Simulation summary

## Pt2PdF9 [P321], neutral Pt interstitial, 36-atom cell
DFT-HSE06 results
remark: doubtful: the run may have ended in a false, metastable or unconverged electronic or spin state
average DOS within approximately ±0.4 eV of the Fermi level: 0.126 states/eV per atom

## Fe5Co3 [P4/mmm], Ru substituting for Co (site 1 of 2), 1 in 12
DFT-PBEsol results
unit-cell parameter a: 5.634 angstrom
unit cell dimension c: 2.810 angstrom
average distance from the impurity site to the 8 nearest atoms: 2.475 angstrom
volume change per atom: 1.149 %

## Ag₄SnSe₅(001) surface [I4/m], d_slab = 5.5 Å
DFT-r2SCAN results
average DOS within approximately ±0.2 eV of the Fermi level: 0.508 states/eV per atom

## ordered CuS₀.₅Te₀.₅ [I4̄2d]
DFT-PBEsol results
average DOS within approximately ±0.2 eV of the Fermi level: 0.665 states/eV per atom

## Sc5Ga2Te [Fmmm], Si substituting for Ga, 1 in 8
DFT-r2SCAN results
ΔE_sub: -0.4 eV

## AgAl(110) surface [P4/mmm], d_slab = 10.1 Å
SOGGA results
remark: doubtful: it includes the strain energy of another functional's geometry
surface formation energy: 1.3 J m⁻²

## SrTcO₃(100) surface [C2/m], d_slab = 12.2 Å
HISS results
electron affinity χ: 2.4 eV

## Mg2VO4 [Fd-3m], Mo substituting for V, 1 in 4
DFT-PBEsol results
unit-cell parameter a: 8.374 angstrom
average distance from the impurity site to the 4 nearest atoms: 1.900 angstrom
volume change per atom: 1.690 %

## HfAuAl [P6̄m2], neutral Au(Hf), 36-atom simulation cell, with respect to the elemental phases
DFT-HSE06 results
remark: doubtful: it includes the strain energy of another functional's geometry
energy of formation: 1.5 eV

## InGa3P2As2 [Pmm2], Sn substituting for In (next to 2 As and 2 P), 1 in 4
DFT-HSE06 results
remark: doubtful: it includes the strain energy of another functional's geometry
ΔE_sub: 1.7 eV

## WMoSe₂Te₂ [Pmm2], I(Te) (next to 3 W), 1 of 8 replaced
PET-OMAD-S+D3(BJ) (machine-learned potential) results
ΔE_sub: 0.3 eV

## Tl2ReCl2Br4 [C2/m], (001) surface, 11.8 Å film
DFT-HSE06 results
remark: not the ground state
computed bandgap energy: 2.4 eV